octafluorocyclobutane adsorbed on a free monolayer of WS2, coverage 0.72 per nm², intact by r²SCAN+rVV10 → smallest interatomic distance between non-bonded adsorbate F and surface S atoms 3.28 Å